DFT results

r²SCAN+rVV10 run on clean InN(000-1)-(2×2) with In adatoms, reaction Al(CH3)3(g) → Al(CH3)2* + CH3* (dissociative adsorption; Al(CH3)2 goes to the N rest atom and CH3 to the In adatom) at an adatom and the nearest rest atom (bare In and bare N), 1.30 nm² surface cell finished: Al–N distance for the bond formed in the reaction, in the product = 1.81 Å, C–In distance for the bond formed in the reaction, in the product = 2.15 Å
r²SCAN+rVV10 run on clean AlN(10-10) surface, reaction AlCl3(g) → AlCl2* + Cl* (dissociative adsorption; AlCl2 goes to the N atom and Cl to the Al atom) at two top atoms that face each other across a trough (bare Al and bare N), 1.23 nm² supercell finished: final length of the Al-N bond formed in the reaction = 1.93 Å, final length of the Cl-Al bond formed in the reaction = 2.41 Å